Calculated properties

## In3Cr2NiO6 in C2/m
vdW-DF-cx results
remark: not the ground state; doubtful: it includes the strain energy of another functional's geometry
enthalpy of mixing ΔH_mix from the R-3m end members InCrO2 and InNiO2: -5.167 meV atom⁻¹